Relaxed structures from a DFT study of a neutral B atom on In's site in clean InN(0001)-2×2 with In adatoms

They can include metastable forms and reference structures, such as a clean host or a free molecule. Learned potentials proposed many of the starting structures, and made any amorphous part.

A slab (B4F9H9In62N60), relaxed in r2SCAN+rVV10 with the first 45 atoms held:
144
Lattice="12.2549 0 0 -6.1275 10.6131 0 0 0 30" pbc="T T F"
F 0.753 0.077 6
F 2.754 1.078 6
F 8.748 2.382 6
F 6.88 3.615 6
F 8.882 4.616 6
F 2.62 5.92 6
F 0.753 7.153 6
F 2.754 8.154 6
F -3.507 9.457 6
B 2.042 0 6.457
B 8.17 3.538 6.457
B 2.042 7.075 6.457
H 8.17 0 6.987
H -1.021 1.769 6.987
H 5.106 1.769 6.987
H 2.042 3.538 6.987
H -1.021 5.307 6.987
H 5.106 5.307 6.987
H -4.085 7.075 6.987
H -1.021 8.844 6.987
H 5.106 8.844 6.987
N 2.042 0 7.997
N 8.17 0 7.997
N -1.021 1.769 7.997
N 5.106 1.769 7.997
N 2.042 3.538 7.997
N 8.17 3.538 7.997
N -1.021 5.307 7.997
N 5.106 5.307 7.997
N -4.085 7.075 7.997
N 2.042 7.075 7.997
N -1.021 8.844 7.997
N 5.106 8.844 7.997
In 4.085 0 8.685
In 10.213 0 8.685
In 1.021 1.769 8.685
In 7.149 1.769 8.685
In -2.042 3.538 8.685
In 4.085 3.538 8.685
In 1.021 5.307 8.685
In 7.149 5.307 8.685
In -2.043 7.075 8.685
In 4.085 7.075 8.685
In -5.106 8.844 8.685
In 1.021 8.844 8.685
N 10.213 0.003 10.835
N 1.015 1.777 10.841
N 7.147 1.761 10.847
N -2.033 3.535 10.845
N 4.084 3.54 10.836
N 1.019 5.3 10.845
N 7.144 5.315 10.841
N -2.044 7.076 10.835
N 4.092 7.075 10.845
N 7.146 8.835 10.845
N 1.017 8.851 10.841
N -2.035 10.611 10.847
In 2.039 0.003 11.528
In 8.17 3.542 11.528
In -1.02 5.306 11.549
In 2.041 7.079 11.535
In 5.106 8.844 11.549
In -1.017 1.769 11.561
In 5.107 1.768 11.55
In 2.037 3.535 11.555
In 5.111 5.31 11.554
In 8.167 7.072 11.559
In -1.016 8.843 11.555
In 2.041 10.607 11.555
N 2.034 0.007 13.694
N -1.012 1.767 13.719
N 5.105 1.771 13.708
N 2.034 3.531 13.711
N 8.17 3.549 13.693
N -1.022 5.308 13.701
N 5.115 5.311 13.711
N 2.037 7.085 13.702
N 8.167 7.067 13.716
N -1.012 8.839 13.711
N 5.105 8.847 13.701
N 2.043 10.601 13.711
In 1.025 1.766 14.444
In 7.16 1.772 14.375
In -2.043 3.54 14.395
In 4.08 3.547 14.384
In 1.02 5.311 14.396
In 7.15 5.303 14.439
In -2.042 7.073 14.401
In 4.082 7.08 14.395
In -5.108 8.846 14.393
In 1.021 8.844 14.444
In -2.05 10.606 14.377
In 4.087 10.611 14.404
N 7.159 1.77 16.531
N -2.04 3.54 16.549
N 4.08 3.546 16.537
N 4.084 7.08 16.549
N 7.146 8.843 16.546
N -2.048 10.606 16.533
N 10.213 -0.001 16.557
N 1.03 1.767 16.631
N 1.02 5.308 16.551
N 7.145 5.299 16.625
N -2.043 7.072 16.552
N 1.016 8.851 16.631
In 5.107 1.768 17.153
In 8.187 0.035 17.274
In 11.204 1.771 17.262
In 8.19 3.505 17.271
In 2.061 3.572 17.273
In -1.021 5.307 17.271
In 5.068 5.309 17.268
In 2.058 7.05 17.264
In -4.071 7.103 17.259
In -1.065 8.844 17.276
In 5.108 8.844 17.271
In -4.065 10.575 17.277
N 5.149 1.845 19.251
N 11.204 1.771 19.444
N -1.015 5.306 19.38
N -4.068 7.107 19.438
N 2.058 7.051 19.445
N 5.102 8.848 19.38
N 8.206 0.031 19.458
N 8.225 3.525 19.452
N 2.049 3.585 19.458
N 5.068 5.348 19.451
N -1.07 8.814 19.453
N -4.089 10.555 19.453
In 1.033 1.762 19.805
In 7.149 5.308 19.808
In 1.009 8.852 19.805
In -2.005 3.543 20.295
In 1.006 5.329 20.286
In -2.054 7.043 20.294
In 4.071 7.11 20.295
In 7.125 8.818 20.297
In 4.111 10.611 20.283
In 7.409 1.791 20.482
In 3.973 3.772 20.475
B 5.084 1.727 20.576
In -2.194 10.352 20.551
In -1.014 5.306 22.284
In 5.098 8.851 22.284

A slab (B4F9H9In62N60, net moment 1 μB), relaxed in r2SCAN+rVV10 with the first 45 atoms held:
144
Lattice="12.2549 0 0 -6.1275 10.6131 0 0 0 30" pbc="T T F"
F 0.753 0.077 6
F 2.754 1.078 6
F 8.748 2.382 6
F 6.88 3.615 6
F 8.882 4.616 6
F 2.62 5.92 6
F 0.753 7.153 6
F 2.754 8.154 6
F -3.507 9.457 6
B 2.042 0 6.457
B 8.17 3.538 6.457
B 2.042 7.075 6.457
H 8.17 0 6.987
H -1.021 1.769 6.987
H 5.106 1.769 6.987
H 2.042 3.538 6.987
H -1.021 5.307 6.987
H 5.106 5.307 6.987
H -4.085 7.075 6.987
H -1.021 8.844 6.987
H 5.106 8.844 6.987
N 2.042 0 7.997
N 8.17 0 7.997
N -1.021 1.769 7.997
N 5.106 1.769 7.997
N 2.042 3.538 7.997
N 8.17 3.538 7.997
N -1.021 5.307 7.997
N 5.106 5.307 7.997
N -4.085 7.075 7.997
N 2.042 7.075 7.997
N -1.021 8.844 7.997
N 5.106 8.844 7.997
In 4.085 0 8.685
In 10.213 0 8.685
In 1.021 1.769 8.685
In 7.149 1.769 8.685
In -2.042 3.538 8.685
In 4.085 3.538 8.685
In 1.021 5.307 8.685
In 7.149 5.307 8.685
In -2.043 7.075 8.685
In 4.085 7.075 8.685
In -5.106 8.844 8.685
In 1.021 8.844 8.685
N 10.211 0.003 10.835
N 1.015 1.776 10.842
N 7.146 1.76 10.848
N -2.034 3.535 10.846
N 4.084 3.54 10.838
N 1.019 5.3 10.846
N 7.145 5.315 10.842
N -2.044 7.077 10.835
N 4.092 7.074 10.846
N 7.146 8.835 10.846
N 1.017 8.851 10.842
N -2.034 10.612 10.848
In 2.039 0.003 11.528
In 8.169 3.541 11.528
In -1.021 5.306 11.546
In 2.04 7.079 11.533
In 5.106 8.844 11.546
In -1.017 1.769 11.559
In 5.107 1.769 11.551
In 2.037 3.535 11.554
In 5.111 5.31 11.553
In 8.168 7.072 11.558
In -1.016 8.843 11.555
In 2.041 10.608 11.555
N 2.035 0.006 13.696
N -1.012 1.767 13.718
N 5.105 1.772 13.713
N 2.033 3.532 13.713
N 8.169 3.547 13.696
N -1.022 5.309 13.7
N 5.116 5.312 13.712
N 2.037 7.086 13.702
N 8.168 7.067 13.717
N -1.011 8.84 13.714
N 5.105 8.847 13.7
N 2.041 10.603 13.714
In 1.025 1.764 14.439
In 7.159 1.771 14.378
In -2.042 3.54 14.39
In 4.078 3.549 14.38
In 1.018 5.312 14.391
In 7.152 5.302 14.437
In -2.041 7.073 14.399
In 4.082 7.081 14.39
In 1.022 8.843 14.445
In 7.146 8.846 14.389
In -2.05 10.605 14.377
In 4.086 10.611 14.4
N 7.153 1.769 16.542
N -2.039 3.54 16.546
N 4.076 3.553 16.539
N 1.017 5.309 16.549
N 4.085 7.081 16.547
N 7.143 8.842 16.546
N -2.047 10.605 16.539
N 1.029 1.762 16.631
N 7.15 5.296 16.629
N -2.04 7.073 16.553
N 1.019 8.849 16.637
N 4.084 10.611 16.554
In 5.099 1.774 17.144
In 8.19 0.033 17.273
In 11.201 1.769 17.256
In 8.196 3.502 17.269
In 2.051 3.57 17.255
In -1.022 5.307 17.271
In 5.073 5.316 17.253
In 2.06 7.045 17.266
In -4.069 7.104 17.252
In -1.06 8.841 17.273
In 5.106 8.845 17.271
In -4.066 10.571 17.271
N 5.055 1.885 19.262
N 11.202 1.766 19.438
N -1.009 5.303 19.382
N 5.078 5.34 19.449
N 2.063 7.041 19.448
N -4.065 7.103 19.433
N 5.103 8.836 19.381
N 8.218 0.027 19.458
N 8.238 3.522 19.453
N 2.036 3.577 19.451
N -1.065 8.811 19.456
N -4.101 10.545 19.453
In 1.022 1.752 19.802
In 7.162 5.302 19.802
In 1.02 8.846 19.804
In -1.99 3.542 20.299
In 3.992 3.711 20.323
In 1.008 5.329 20.31
In -2.052 7.035 20.285
In 4.072 7.104 20.31
In 7.119 8.801 20.298
In 4.122 10.602 20.287
In 7.456 1.79 20.501
In -2.213 10.343 20.52
B 5.183 1.631 20.569
In -1.018 5.319 22.299
In 5.107 8.857 22.297

A slab (B4F9H9In62N60), relaxed in r2SCAN+rVV10 with the first 45 atoms held:
144
Lattice="12.2549 0 0 -6.1275 10.6131 0 0 0 30" pbc="T T F"
F 0.753 0.077 6
F 2.754 1.078 6
F 8.748 2.382 6
F 6.88 3.615 6
F 8.882 4.616 6
F 2.62 5.92 6
F 0.753 7.153 6
F 2.754 8.154 6
F -3.507 9.457 6
B 2.042 0 6.457
B 8.17 3.538 6.457
B 2.042 7.075 6.457
H 8.17 0 6.987
H -1.021 1.769 6.987
H 5.106 1.769 6.987
H 2.042 3.538 6.987
H -1.021 5.307 6.987
H 5.106 5.307 6.987
H -4.085 7.075 6.987
H -1.021 8.844 6.987
H 5.106 8.844 6.987
N 2.042 0 7.997
N 8.17 0 7.997
N -1.021 1.769 7.997
N 5.106 1.769 7.997
N 2.042 3.538 7.997
N 8.17 3.538 7.997
N -1.021 5.307 7.997
N 5.106 5.307 7.997
N -4.085 7.075 7.997
N 2.042 7.075 7.997
N -1.021 8.844 7.997
N 5.106 8.844 7.997
In 4.085 0 8.685
In 10.213 0 8.685
In 1.021 1.769 8.685
In 7.149 1.769 8.685
In -2.042 3.538 8.685
In 4.085 3.538 8.685
In 1.021 5.307 8.685
In 7.149 5.307 8.685
In -2.043 7.075 8.685
In 4.085 7.075 8.685
In -5.106 8.844 8.685
In 1.021 8.844 8.685
N 10.21 0.002 10.836
N 1.014 1.769 10.84
N 7.154 1.76 10.843
N -2.034 3.535 10.849
N 4.084 3.539 10.837
N 1.014 5.303 10.844
N 7.151 5.313 10.84
N -2.043 7.078 10.836
N 4.091 7.081 10.844
N 7.147 8.836 10.849
N 1.014 8.856 10.844
N -2.037 10.605 10.843
In 2.042 0.001 11.539
In 5.113 1.758 11.532
In 2.03 3.534 11.54
In 8.169 3.538 11.539
In 5.115 5.316 11.54
In 2.039 7.082 11.528
In -1.018 1.768 11.561
In -1.025 5.307 11.554
In 8.17 7.072 11.56
In -1.019 8.843 11.565
In 5.108 8.848 11.554
In 2.042 10.61 11.566
N 2.043 0.005 13.709
N -1.011 1.764 13.718
N 5.115 1.754 13.679
N 2.024 3.531 13.693
N 8.166 3.539 13.709
N -1.027 5.311 13.71
N 5.121 5.32 13.693
N 2.035 7.089 13.694
N 8.169 7.064 13.718
N -1.018 8.843 13.724
N 5.105 8.852 13.71
N 2.042 10.61 13.724
In 4.088 3.533 14.306
In 4.088 0.005 14.408
In 10.213 0.003 14.421
In 1.025 1.766 14.437
In 7.143 1.769 14.409
In -2.04 3.534 14.399
In 1.022 5.315 14.383
In 7.149 5.302 14.436
In -2.045 7.076 14.42
In 4.078 7.08 14.384
In -5.104 8.84 14.399
In 1.02 8.846 14.445
N 4.09 3.53 16.426
N 1.03 5.311 16.543
N 4.077 7.071 16.543
N 4.098 0.02 16.572
N 10.215 0.006 16.575
N 1.042 1.775 16.633
N 7.124 1.768 16.572
N -2.031 3.526 16.553
N 7.132 5.292 16.632
N -2.049 7.075 16.575
N 7.153 8.828 16.552
N 1.016 8.853 16.626
In 2.101 3.579 17.183
In 5.041 5.277 17.185
In 8.181 0.035 17.291
In 5.08 1.814 17.267
In 11.225 1.768 17.295
In 8.2 3.5 17.266
In -1.013 5.301 17.269
In -4.08 7.082 17.295
In 2.051 7.061 17.274
In 5.107 8.835 17.27
In -1.057 8.851 17.29
In -4.067 10.567 17.266
N 4.817 2.276 19.366
N 8.209 3.507 19.439
N 2.532 3.593 19.395
N 4.812 4.913 19.398
N -0.92 5.264 19.362
N 2.047 7.068 19.446
N 5.092 8.739 19.361
N -4.076 10.561 19.438
N 8.145 0.096 19.48
N -0.924 1.765 19.48
B 4.079 3.55 19.451
N 8.125 6.99 19.478
N -1.092 8.907 19.479
In 1.2 1.86 19.786
In 6.978 5.2 19.789
In 1.006 8.871 19.85
In 4.036 0.117 20.314
In 7.066 1.875 20.311
In -2.006 3.518 20.284
In 1.17 5.251 20.278
In 4.059 6.924 20.279
In -2.023 7.031 20.251
In 7.147 8.802 20.288
In 4.109 10.575 20.253
In -0.923 5.261 22.206
In 5.098 8.745 22.209
In 4.997 1.953 22.315

A slab (B4F9H9In62N60, net moment 1 μB), relaxed in r2SCAN+rVV10 with the first 45 atoms held:
144
Lattice="12.2549 0 0 -6.1275 10.6131 0 0 0 30" pbc="T T F"
F 0.753 0.077 6
F 2.754 1.078 6
F 8.748 2.382 6
F 6.88 3.615 6
F 8.882 4.616 6
F 2.62 5.92 6
F 0.753 7.153 6
F 2.754 8.154 6
F -3.507 9.457 6
B 2.042 0 6.457
B 8.17 3.538 6.457
B 2.042 7.075 6.457
H 8.17 0 6.987
H -1.021 1.769 6.987
H 5.106 1.769 6.987
H 2.042 3.538 6.987
H -1.021 5.307 6.987
H 5.106 5.307 6.987
H -4.085 7.075 6.987
H -1.021 8.844 6.987
H 5.106 8.844 6.987
N 2.042 0 7.997
N 8.17 0 7.997
N -1.021 1.769 7.997
N 5.106 1.769 7.997
N 2.042 3.538 7.997
N 8.17 3.538 7.997
N -1.021 5.307 7.997
N 5.106 5.307 7.997
N -4.085 7.075 7.997
N 2.042 7.075 7.997
N -1.021 8.844 7.997
N 5.106 8.844 7.997
In 4.085 0 8.685
In 10.213 0 8.685
In 1.021 1.769 8.685
In 7.149 1.769 8.685
In -2.042 3.538 8.685
In 4.085 3.538 8.685
In 1.021 5.307 8.685
In 7.149 5.307 8.685
In -2.043 7.075 8.685
In 4.085 7.075 8.685
In -5.106 8.844 8.685
In 1.021 8.844 8.685
N 10.21 0.002 10.837
N 1.014 1.77 10.841
N 7.154 1.76 10.844
N -2.034 3.535 10.85
N 4.084 3.539 10.837
N 1.014 5.303 10.845
N 7.151 5.313 10.841
N -2.043 7.078 10.837
N 4.091 7.081 10.845
N 7.147 8.836 10.85
N 1.014 8.857 10.845
N -2.037 10.605 10.844
In 2.042 0.001 11.537
In 5.113 1.758 11.531
In 2.031 3.534 11.539
In 8.169 3.538 11.538
In 5.115 5.315 11.539
In 2.038 7.082 11.527
In -1.019 1.767 11.56
In -1.025 5.308 11.553
In 8.17 7.072 11.559
In -1.018 8.844 11.565
In 5.107 8.848 11.553
In 2.042 10.61 11.566
N 2.043 0.006 13.71
N -1.011 1.763 13.72
N 5.115 1.754 13.68
N 2.024 3.531 13.694
N 8.165 3.54 13.711
N -1.027 5.312 13.711
N 5.121 5.32 13.694
N 2.035 7.09 13.696
N 8.17 7.065 13.719
N -1.018 8.843 13.727
N 5.105 8.852 13.71
N 2.042 10.61 13.728
In 4.088 3.533 14.305
In 4.087 0.006 14.405
In 10.213 0.003 14.419
In 1.024 1.767 14.435
In 7.142 1.77 14.406
In -2.04 3.534 14.395
In 1.022 5.314 14.38
In 7.149 5.303 14.434
In -2.045 7.076 14.418
In 4.079 7.079 14.38
In -5.104 8.841 14.395
In 1.02 8.846 14.444
N 4.09 3.528 16.429
N 1.031 5.309 16.541
N 4.079 7.069 16.542
N 4.096 0.021 16.572
N 10.215 0.005 16.579
N 1.04 1.777 16.636
N 7.123 1.771 16.574
N -2.031 3.527 16.552
N 7.131 5.295 16.633
N -2.049 7.075 16.578
N 7.151 8.829 16.552
N 1.017 8.851 16.632
In 2.102 3.579 17.184
In 5.04 5.276 17.186
In 8.181 0.036 17.281
In 5.078 1.813 17.262
In 11.223 1.769 17.294
In 8.2 3.506 17.256
In -1.01 5.3 17.263
In -4.081 7.084 17.292
In 2.054 7.057 17.267
In 5.107 8.832 17.266
In -1.059 8.852 17.282
In -4.07 10.568 17.258
N 4.828 2.261 19.379
N 8.213 3.516 19.433
N 2.543 3.583 19.398
N 4.816 4.901 19.402
N -0.916 5.264 19.359
N 2.051 7.062 19.442
N 5.089 8.737 19.361
N -4.084 10.561 19.434
N 8.145 0.094 19.473
N -0.929 1.764 19.483
B 4.086 3.538 19.461
N 8.128 6.994 19.479
N -1.089 8.906 19.474
In 1.195 1.861 19.782
In 6.978 5.207 19.788
In 1.01 8.861 19.835
In 4.024 0.101 20.287
In 7.081 1.879 20.274
In -2.003 3.524 20.273
In 1.175 5.245 20.275
In 4.062 6.919 20.279
In -2.023 7.028 20.254
In 7.141 8.801 20.283
In 4.109 10.572 20.257
In -0.912 5.26 22.213
In 5.099 8.74 22.218
In 5.071 1.835 22.28

A slab (B4F9H9In62N60), relaxed in r2SCAN+rVV10 with the first 45 atoms held:
144
Lattice="12.2549 0 0 -6.1275 10.6131 0 0 0 30" pbc="T T F"
F 0.753 0.077 6
F 2.754 1.078 6
F 8.748 2.382 6
F 6.88 3.615 6
F 8.882 4.616 6
F 2.62 5.92 6
F 0.753 7.153 6
F 2.754 8.154 6
F -3.507 9.457 6
B 2.042 0 6.457
B 8.17 3.538 6.457
B 2.042 7.075 6.457
H 8.17 0 6.987
H -1.021 1.769 6.987
H 5.106 1.769 6.987
H 2.042 3.538 6.987
H -1.021 5.307 6.987
H 5.106 5.307 6.987
H -4.085 7.075 6.987
H -1.021 8.844 6.987
H 5.106 8.844 6.987
N 2.042 0 7.997
N 8.17 0 7.997
N -1.021 1.769 7.997
N 5.106 1.769 7.997
N 2.042 3.538 7.997
N 8.17 3.538 7.997
N -1.021 5.307 7.997
N 5.106 5.307 7.997
N -4.085 7.075 7.997
N 2.042 7.075 7.997
N -1.021 8.844 7.997
N 5.106 8.844 7.997
In 4.085 0 8.685
In 10.213 0 8.685
In 1.021 1.769 8.685
In 7.149 1.769 8.685
In -2.042 3.538 8.685
In 4.085 3.538 8.685
In 1.021 5.307 8.685
In 7.149 5.307 8.685
In -2.043 7.075 8.685
In 4.085 7.075 8.685
In -5.106 8.844 8.685
In 1.021 8.844 8.685
N 1.016 1.777 10.844
N -2.04 3.546 10.843
N 4.095 3.54 10.832
N 1.014 5.309 10.843
N 7.144 5.314 10.845
N -2.045 7.08 10.84
N 7.141 8.826 10.842
N 1.016 8.852 10.845
N -2.024 10.611 10.843
N 4.078 10.606 10.832
N 7.149 1.761 10.851
N 4.092 7.071 10.851
In 11.221 1.769 11.529
In 2.048 3.548 11.529
In 8.166 3.543 11.54
In 2.04 7.081 11.54
In -4.079 10.603 11.503
In 5.109 1.768 11.556
In -1.022 5.308 11.556
In 5.113 5.308 11.566
In 8.167 7.069 11.566
In -1.015 8.844 11.566
In 5.106 8.842 11.556
In 2.038 10.608 11.566
N 5.106 1.77 13.714
N 11.214 1.767 13.677
N 8.166 3.549 13.711
N 2.054 3.554 13.676
N -1.022 5.308 13.714
N 5.117 5.304 13.728
N 2.035 7.085 13.711
N 8.164 7.067 13.728
N -1.011 8.845 13.728
N 5.106 8.846 13.714
N -4.075 10.596 13.659
N 2.041 10.603 13.729
In 1.023 1.766 14.29
In 4.077 0.001 14.399
In 10.216 0.004 14.408
In 7.152 1.772 14.4
In 4.08 3.537 14.407
In 10.213 3.534 14.399
In 1.024 5.304 14.398
In -2.044 7.077 14.409
In 4.081 7.075 14.4
In -5.103 8.852 14.4
In 7.151 5.304 14.458
In 1.023 8.842 14.458
N 1.022 1.768 16.408
N 4.06 0.01 16.566
N 10.233 0.015 16.572
N 7.157 1.77 16.56
N -2.023 3.522 16.566
N 4.061 3.527 16.571
N 1.024 5.282 16.565
N -2.047 7.082 16.566
N 4.081 7.07 16.56
N -5.103 8.87 16.566
N 7.149 5.305 16.656
N 1.021 8.843 16.656
In 2.009 0.058 17.222
In -0.954 1.77 17.22
In 2.008 3.481 17.218
In 8.205 0.033 17.277
In 5.115 1.768 17.259
In 8.207 3.504 17.281
In -1.025 5.313 17.259
In 5.059 5.293 17.278
In 2.053 7.027 17.28
In -4.076 7.123 17.277
In 5.103 8.837 17.262
In -1.068 8.861 17.28
N 1.782 0.453 19.382
N -0.498 1.77 19.38
N 5.121 1.766 19.375
N 1.781 3.086 19.377
N -1.03 5.317 19.375
N 5.102 8.835 19.378
N 8.278 0.034 19.473
B 1.021 1.769 19.45
N 8.277 3.501 19.479
N 5.02 5.23 19.475
N 2.019 6.962 19.476
N -4.11 7.186 19.473
N -1.107 8.919 19.478
In 7.146 5.304 19.809
In 1.021 8.841 19.809
In 3.891 0.11 20.21
In 10.404 0.114 20.213
In 7.178 1.763 20.246
In -1.849 3.425 20.21
In 3.889 3.425 20.209
In 1.022 5.08 20.215
In -2.062 7.097 20.242
In 4.071 7.05 20.244
In -5.103 9.066 20.216
In 5.133 1.791 22.232
In -1.02 5.34 22.232
In 5.095 8.825 22.236

A slab (B4F9H9In62N60, net moment 1 μB), relaxed in r2SCAN+rVV10 with the first 45 atoms held:
144
Lattice="12.2549 0 0 -6.1275 10.6131 0 0 0 30" pbc="T T F"
F 0.753 0.077 6
F 2.754 1.078 6
F 8.748 2.382 6
F 6.88 3.615 6
F 8.882 4.616 6
F 2.62 5.92 6
F 0.753 7.153 6
F 2.754 8.154 6
F -3.507 9.457 6
B 2.042 0 6.457
B 8.17 3.538 6.457
B 2.042 7.075 6.457
H 8.17 0 6.987
H -1.021 1.769 6.987
H 5.106 1.769 6.987
H 2.042 3.538 6.987
H -1.021 5.307 6.987
H 5.106 5.307 6.987
H -4.085 7.075 6.987
H -1.021 8.844 6.987
H 5.106 8.844 6.987
N 2.042 0 7.997
N 8.17 0 7.997
N -1.021 1.769 7.997
N 5.106 1.769 7.997
N 2.042 3.538 7.997
N 8.17 3.538 7.997
N -1.021 5.307 7.997
N 5.106 5.307 7.997
N -4.085 7.075 7.997
N 2.042 7.075 7.997
N -1.021 8.844 7.997
N 5.106 8.844 7.997
In 4.085 0 8.685
In 10.213 0 8.685
In 1.021 1.769 8.685
In 7.149 1.769 8.685
In -2.042 3.538 8.685
In 4.085 3.538 8.685
In 1.021 5.307 8.685
In 7.149 5.307 8.685
In -2.043 7.075 8.685
In 4.085 7.075 8.685
In -5.106 8.844 8.685
In 1.021 8.844 8.685
N 1.016 1.777 10.844
N -2.041 3.546 10.843
N 4.095 3.54 10.832
N 1.014 5.309 10.843
N 7.144 5.314 10.845
N -2.045 7.08 10.84
N 7.141 8.826 10.842
N 1.016 8.852 10.845
N -2.023 10.611 10.843
N 4.078 10.606 10.832
N 7.149 1.761 10.851
N 4.092 7.071 10.851
In 11.221 1.769 11.528
In 2.048 3.548 11.529
In 8.166 3.543 11.539
In 2.04 7.081 11.54
In -4.079 10.603 11.502
In 5.109 1.768 11.555
In -1.022 5.308 11.555
In 5.113 5.308 11.566
In 8.167 7.069 11.566
In -1.015 8.844 11.566
In 5.106 8.842 11.555
In 2.038 10.608 11.566
N 5.105 1.77 13.714
N 11.213 1.767 13.676
N 8.166 3.549 13.711
N 2.054 3.555 13.677
N -1.022 5.308 13.714
N 5.116 5.304 13.729
N 2.035 7.085 13.711
N 8.164 7.067 13.729
N -1.011 8.845 13.728
N 5.105 8.846 13.713
N -4.075 10.596 13.659
N 2.04 10.603 13.729
In 1.023 1.766 14.288
In 4.076 0.001 14.399
In 10.216 0.004 14.407
In 7.152 1.772 14.399
In 4.08 3.537 14.407
In 10.213 3.534 14.398
In 1.024 5.305 14.398
In -2.043 7.077 14.408
In 4.081 7.075 14.401
In -5.104 8.852 14.398
In 7.15 5.304 14.458
In 1.023 8.841 14.458
N 1.021 1.768 16.406
N 4.06 0.01 16.566
N 10.233 0.015 16.571
N 7.156 1.769 16.56
N -2.023 3.522 16.565
N 4.062 3.528 16.573
N 1.024 5.283 16.565
N -2.046 7.082 16.566
N 4.081 7.07 16.561
N -5.104 8.87 16.565
N 7.148 5.305 16.657
N 1.021 8.843 16.657
In 2.008 0.057 17.219
In -0.955 1.769 17.218
In 2.007 3.481 17.215
In 8.206 0.033 17.275
In 5.115 1.768 17.259
In 8.207 3.504 17.279
In -1.025 5.312 17.259
In 5.059 5.293 17.279
In 2.054 7.027 17.281
In -4.076 7.124 17.275
In 5.103 8.837 17.264
In -1.068 8.861 17.278
N 1.781 0.454 19.378
N -0.498 1.77 19.377
B 1.021 1.769 19.447
N 5.12 1.766 19.378
N 1.781 3.086 19.375
N -1.029 5.316 19.376
N 5.102 8.834 19.381
N 8.277 0.034 19.47
N 8.278 3.5 19.477
N 5.02 5.23 19.478
N 2.02 6.963 19.479
N -4.11 7.185 19.47
N -1.107 8.92 19.477
In 7.148 5.304 19.803
In 1.021 8.842 19.803
In 3.887 0.108 20.204
In 10.403 0.115 20.215
In 7.18 1.763 20.244
In -1.849 3.422 20.209
In 3.886 3.426 20.203
In 1.023 5.08 20.213
In -2.061 7.097 20.24
In -5.1 9.065 20.22
In 4.072 7.052 20.25
In 5.133 1.786 22.228
In -1.024 5.337 22.23
In 5.097 8.836 22.236

A slab (B4F9H9In62N60), relaxed in r2SCAN+rVV10 with the first 45 atoms held:
144
Lattice="12.2549 0 0 -6.1275 10.6131 0 0 0 30" pbc="T T F"
F 0.753 0.077 6
F 2.754 1.078 6
F 8.748 2.382 6
F 6.88 3.615 6
F 8.882 4.616 6
F 2.62 5.92 6
F 0.753 7.153 6
F 2.754 8.154 6
F -3.507 9.457 6
B 2.042 0 6.457
B 8.17 3.538 6.457
B 2.042 7.075 6.457
H 8.17 0 6.987
H -1.021 1.769 6.987
H 5.106 1.769 6.987
H 2.042 3.538 6.987
H -1.021 5.307 6.987
H 5.106 5.307 6.987
H -4.085 7.075 6.987
H -1.021 8.844 6.987
H 5.106 8.844 6.987
N 2.042 0 7.997
N 8.17 0 7.997
N -1.021 1.769 7.997
N 5.106 1.769 7.997
N 2.042 3.538 7.997
N 8.17 3.538 7.997
N -1.021 5.307 7.997
N 5.106 5.307 7.997
N -4.085 7.075 7.997
N 2.042 7.075 7.997
N -1.021 8.844 7.997
N 5.106 8.844 7.997
In 4.085 0 8.685
In 10.213 0 8.685
In 1.021 1.769 8.685
In 7.149 1.769 8.685
In -2.042 3.538 8.685
In 4.085 3.538 8.685
In 1.021 5.307 8.685
In 7.149 5.307 8.685
In -2.043 7.075 8.685
In 4.085 7.075 8.685
In -5.106 8.844 8.685
In 1.021 8.844 8.685
N 1.024 1.776 10.849
N 7.151 1.76 10.832
N -2.042 3.538 10.848
N 4.082 3.543 10.822
N 1.022 5.29 10.848
N 7.141 5.308 10.849
N -2.037 7.083 10.838
N 4.1 7.067 10.848
N -5.106 8.845 10.848
N 1.013 8.858 10.849
N -2.036 10.607 10.832
N 4.076 10.612 10.838
In 2.056 0.004 11.547
In -1.018 1.769 11.544
In 5.107 1.768 11.505
In 8.159 3.528 11.546
In -1.02 5.306 11.549
In 2.041 7.077 11.518
In 8.168 7.073 11.543
In 5.107 8.843 11.549
In 8.158 0.008 11.572
In 2.055 3.532 11.572
In 5.104 5.293 11.572
In -1.023 8.859 11.573
N 5.105 1.77 13.618
N 2.08 0.015 13.719
N 8.14 0.025 13.735
N -1.02 1.767 13.696
N 2.082 3.523 13.734
N 8.138 3.512 13.718
N -1.022 5.308 13.706
N 5.099 5.265 13.735
N -4.084 7.074 13.696
N 2.041 7.077 13.679
N 5.106 8.846 13.706
N -1.028 8.883 13.737
In 10.196 0.004 14.387
In 1.015 1.766 14.408
In 10.193 3.533 14.377
In 1.035 5.297 14.378
In 7.155 5.311 14.406
In -2.038 7.091 14.388
In 4.086 7.06 14.376
In 1.028 8.835 14.409
In -5.092 8.858 14.379
In 4.126 0.077 14.462
In 7.062 1.771 14.461
In 4.129 3.46 14.469
N 10.136 0.009 16.536
N 10.136 3.527 16.528
N 1.068 5.246 16.529
N 4.114 7.006 16.527
N -2.012 7.145 16.537
N -5.059 8.905 16.531
N 4.302 0.377 16.641
N 0.996 1.768 16.578
N 6.713 1.769 16.64
N 4.302 3.161 16.645
N 7.164 5.329 16.576
N 1.036 8.822 16.579
In 2.162 0.054 17.194
In 8.063 0.077 17.196
B 5.105 1.77 17.245
In 11.175 1.769 17.231
In 2.159 3.485 17.193
In 8.064 3.462 17.191
In 5.095 5.18 17.187
In -1.021 5.303 17.211
In 2.073 7.023 17.232
In -4.055 7.127 17.233
In 5.106 8.843 17.211
In -1.032 8.975 17.192
N 5.107 1.766 18.801
N -1.019 5.303 19.309
N 5.107 8.844 19.309
N 8.189 0.025 19.369
N 11.191 1.773 19.409
N 8.187 3.518 19.358
N 2.054 3.567 19.366
N 5.083 5.314 19.354
N 2.07 7.038 19.41
N -4.06 7.117 19.418
N -1.042 8.84 19.361
N -4.073 10.591 19.361
In 1.014 1.773 19.772
In 7.155 5.314 19.771
In 1.031 8.838 19.772
In 4.126 0.064 20
In 7.065 1.773 19.989
In 4.133 3.469 19.972
In 10.191 3.543 20.217
In 1.024 5.297 20.208
In -2.017 7.083 20.196
In 4.103 7.06 20.22
In -5.108 8.869 20.199
In 4.077 10.609 20.206
In 5.093 1.771 21.957
In -1.024 5.288 22.173
In 5.098 8.835 22.174
